Calculated properties

1. IrPt (R-3m), (11-20) surface plane, 6.9 Å film: PBEsol computed electronic band gap 0.00 eV